Simulation summary

Q: What does LAK on r2SCAN geometries give for an O atom (bonded to 1 Ga and 2 Zn; 3.70 Å from the defect) at an O vacancy holding one H (charge -1; as H on metal; the missing O was bonded to 1 In and 2 Ga; nearest metals Ga at 1.6 Å, In at 1.6 Å, Ga at 2.2 Å, In at 3.1 Å and Ga at 3.6 Å) in amorphous InGaZnO4 (cooled at 3 K/ps) (remark: such values missed their lab check; a learned potential made the glass; metals trap two of the electrons, and in HSE06 such forms are almost never as stable as charge +1)?
A: The NQCC C_Q for ¹⁷O is 4.86 MHz.